crystal & space group & case & theory & remark & result \\
\hline
HgSbTeI & Cm & (010) surface, 8.5 Å film & TASK & - & electron affinity (EA) 3.59 eV \\
MgAg2SiTe4 & I-42m & (100) surface, 6.3 Å film & PBEsol & doubtful: the cells may differ in a second way, such as a distortion that only some of them made, so their differences needn't come from the stated change & surface formation energy 0.19 J m-2 \\
In$_{4}$SiCS$_{2}$ & I$\bar{4}$2m & - & PBEsol & - & polycrystalline longitudinal elastic wave velocity v$_{l}$ 4.639 km s⁻¹; speed of sound (shear waves, polycrystal) 2.448 km s⁻¹; elastic-constant Debye temperature T$_{D}$ 284.8 K \\
Al$_{6}$GaZn$_{5}$Hf$_{4}$ & Cm & dopants on nearby sites & PET-OMAD-S (machine-learned potential) & - & pair interaction energy (negative = attractive) 0.114 eV \\
ZnNi$_{3}$Sc$_{2}$ & P6$_{3}$/mmc & - & MS-PBEl & - & density of electronic states g(E) within roughly 0.4 eV on either side of the Fermi level 0.601 states/eV per atom \\
Nb6CN2 & P-31m & (10-10) surface, 18.4 Å film & rev-vdW-DF2 & - & density of electronic states g(E) within roughly 0.2 eV on either side of the Fermi level 0.565 states/eV per atom \\
V$_{3}$Zn$_{2}$O$_{8}$ & C2/m & - & r2SCAN & doubtful: the cell isn't fully relaxed & maximum spin magnetic moment on a single atom 0.863 μ_B \\
PtFeHf$_{4}$ & P4/mcc & - & PBEsol & - & bulk modulus B$_{0}$ 147 GPa \\
Sn$_{2}$SiGeS$_{4}$Se$_{4}$ & P1 & - & MACE-MPA-0+D3(BJ) (machine-learned potential) & - & modulus of rigidity (Hill average) 19.61 GPa; Hill Young's modulus E$_{H}$ 50.44 GPa; maximum zone-centre phonon frequency ω$_{max}$ of the modelled cell 364.9 cm^-1; ΔH$_{mix}$ relative to SnGeS$_{2}$Se$_{2}$ (Cm) and SnSiS$_{2}$Se$_{2}$ (Cm) -4.006 meV atom⁻¹; Hill-averaged Poisson ratio 0.286 \\
CaTiF6 & C2/m & Lu substituting for Ca, 1 in 4 & r2SCAN+rVV10 & - & net spin magnetization integrated over the cell 1 μ_B; maximum spin magnetic moment on a single atom 0.331 μ_B \\
Y$_{2}$SSeH$_{2}$ & P$\bar{3}$m1 & - & optB88-vdW & - & calculated E$_{g}$ 2.07 eV \\
La2CoZnBi & P4/mmm & Mg substituting for Zn, 1 in 6 & optB88-vdW & doubtful: it includes the strain energy of another functional's geometry & energy of substitution 0.26 eV \\
Mg$_{2}$NaCsSb$_{2}$ & C2/m & - & PBEsol & - & cell volume per atom 31.7 Å^3/atom \\
SrMg5Te6 & C2/m & - & M11 & - & calculated E$_{g}$ 6.33 eV \\
ErCo2Si2 & I4/mmm & - & r2SCAN+SOC & - & density of electronic states g(E) within roughly 0.4 eV on either side of the Fermi level 1.122 states/eV per atom; maximum spin magnetic moment on a single atom 2.807 μ_B; highest atom-resolved orbital moment m$_{L}$ in absolute value 1.048 μ_B \\
Ru$_{3}$NbSi$_{2}$ & P4/mmm & Ta$_{\mathrm{Nb}}$ defect, site fraction 1/4 & r2SCAN & - & lattice constant a 2.914 Å; unit-cell parameter c 9.497 Å; ⟨d$_{NN}$⟩ (dopant site, 14-fold coordination) 2.890 Å; per-atom volume change ΔV/V$_{0}$ -0.025 % \\
Y4N3 & R-3m & - & MACE-MPA-0 (machine-learned potential) & - & E$_{f}$ -1.49 eV/atom \\
YSc8 & I4/mmm & (110) surface, 13.8 Å film & r2SCAN & - & surface formation energy 1.24 J m-2 \\
rhombohedral aluminum carbide & - & S$_{\mathrm{C}}$ defect (6-fold site), site fraction 1/21 & HSE06 & doubtful: it includes the strain energy of another functional's geometry & energy of substitution 1.64 eV \\
Ba2CrO3F & P4/nmm & (100) surface, 3.9 Å film & PBEsol & - & electron affinity (EA) 1.47 eV \\
GaScN$_{2}$ & C2/m & V$_{\mathrm{N}}^{0}$ defect (next to 2 Ga and 4 Sc), pure-element reservoirs, 32-atom supercell & HSE06 & doubtful: it includes the strain energy of another functional's geometry & formation energy 3.60 eV \\
Ti8Al2CN5 & P-3m1 & - & HSE06 & - & density of electronic states g(E) within roughly 0.4 eV on either side of the Fermi level 0.223 states/eV per atom \\
GaZnAg$_{3}$Mg & P2$_{1}$/m & (100) facet, 22.2 Å thin film & r2SCAN-L & - & E$_{vac}$ − E$_{F}$ 4.10 eV \\
Sr$_{2}$OPo & P4/nmm & - & r2SCAN & - & lattice constant a 4.839 Å; unit-cell parameter c 9.657 Å \\